Calculated properties

r2SCAN run on RuCo2Rh3Al6 (space group Pmm2, #25) finished: formation energy = -0.90 eV/atom
r2SCAN run on MgMn5Se6 (space group P-62m, #189) finished: formation energy = -0.94 eV/atom
SOGGA run on TaSnPtS6 (space group Cm, #8), two-dimensional structure, thickness 1 layer (remark: doubtful: it includes the strain energy of another functional's geometry) finished: formation energy = -0.56 eV/atom
PET-OMat-S (machine-learned potential) run on Mn2AgAl3 (space group P4/mmm, #123) finished: formation energy = -0.23 eV/atom
rev-vdW-DF2 run on Ti3Ir2Pt (space group P4/mmm, #123) (remark: doubtful: it includes the strain energy of another functional's geometry) finished: formation energy = -0.88 eV/atom
PBEsol run on Cs2Ag2CrTe4 (space group C2/m, #12) finished: formation energy = -0.44 eV/atom
LDA run on HfFeB4 (space group Cmmm, #65) (remark: doubtful: it includes the strain energy of another functional's geometry) finished: formation energy = -0.75 eV/atom
r2SCAN run on Li4Ga4S4Te3Se (space group P1, #1) finished: formation energy = -0.99 eV/atom
r2SCAN+rVV10 run on ScFeAl2 (space group P4/mmm, #123) finished: formation energy = -0.32 eV/atom
MACE-MPA-0 (machine-learned potential) run on Cs2TaBrCl3I2 (space group Fmm2, #42) finished: formation energy = -1.54 eV/atom
optB86b-vdW run on CrPt2Ni (space group P4/mmm, #123) (remark: doubtful: it includes the strain energy of another functional's geometry) finished: formation energy = -0.19 eV/atom
rMS-RPBEl run on Zr3RuRh2 (space group P-3m1) (remark: doubtful: it includes the strain energy of another functional's geometry) finished: formation energy = -0.74 eV/atom
HSE06 run on RhSb (space group Pnma) (remark: doubtful: it includes the strain energy of another functional's geometry) finished: formation energy = -0.72 eV/atom
vdW-DF3-opt1 run on ZrWGe (space group Pnma) (remark: doubtful: it includes the strain energy of another functional's geometry) finished: formation energy = -0.53 eV/atom
r2SCAN+D3(BJ) run on N2SI2 (space group P21/c, #14), two-dimensional structure, thickness 1 layer finished: formation energy = 0.55 eV/atom
MACE-MPA-0 (machine-learned potential) run on CrNi4 (space group I4/m) finished: formation energy = 0.00 eV/atom
rVV10 run on Zr3Se4Te2 (space group C2/m, #12), two-dimensional structure, thickness 1 layer finished: formation energy = -1.04 eV/atom
PBEsol run on Pd2Au5Ag2 (space group C2/m, #12) finished: formation energy = -0.09 eV/atom
PET-OMat-S (machine-learned potential) run on tantalum(IV) selenide (space group Cmce, #64) (remark: doubtful: it includes the strain energy of another functional's geometry) finished: formation energy = -0.80 eV/atom
HSE06 run on Sr2PdIn2Sn4 (space group I4/mmm, #139) (remark: doubtful: it includes the strain energy of another functional's geometry) finished: formation energy = -0.45 eV/atom
r2SCAN run on Ba2In6Sn (space group P-3m1, #164) finished: formation energy = -0.47 eV/atom
PBEsol run on Ra4Mg4Sb3PH4 (space group P3m1, #156) finished: formation energy = -0.70 eV/atom
HSE06 run on zinc diphosphide (space group Pna21, #33) finished: formation energy = -0.32 eV/atom; vs observed: ZnP2 (tetragonal, P41212): formation enthalpy -101.7 kJ/mol (298 K)
PBEsol run on orthorhombic BeSiN2 (space group Pna21) finished: formation energy = -1.37 eV/atom
MACE-MPA-0+D3(BJ) (machine-learned potential) run on Mo3S2Se4 (space group Cm) finished: formation energy = -0.79 eV/atom
r2SCAN+rVV10 run on Ti2ZrNi4Si4 (space group Immm) finished: formation energy = -0.88 eV/atom
r2SCAN-L run on ordered Mg0.5Zn0.5Sc (space group P4mm, #99) (remark: doubtful: it includes the strain energy of another functional's geometry) finished: formation energy = -0.13 eV/atom
BEEF-vdW run on Pd5SnSe2 (space group I4/mmm, #139), two-dimensional structure, thickness 1 layer finished: formation energy = -0.34 eV/atom
r2SCAN run on Co5Ni3B4 (space group Amm2, #38) (remark: doubtful: it includes the strain energy of another functional's geometry) finished: formation energy = -0.21 eV/atom
PBEsol run on GaAl4AsSb4 (space group R3m, #160) finished: formation energy = -0.14 eV/atom
SevenNet-0 (machine-learned potential) run on Ca3Cu2O5 (space group Immm, #71) finished: formation energy = -2.05 eV/atom
r2SCAN run on MgSiO3 post-perovskite (space group Cmcm) finished: formation energy = -2.82 eV/atom; vs observed: MgSiO3 (phase not stated): formation enthalpy -1548 kJ/mol (298 K)